With r²SCAN+rVV10, we obtain for Tl3CeTe3 in P21/m a distance to the convex hull of 48 meV atom⁻¹, an E_coh per atom of 3.52 eV/atom, a density of 7.11 g/cc and a formation enthalpy with spin-orbit coupling of -0.766 eV/atom.
Calculations on Co2FeSi in P4/mmm with r²SCAN yield a density of states at the Fermi energy of 0.39 per eV per atom.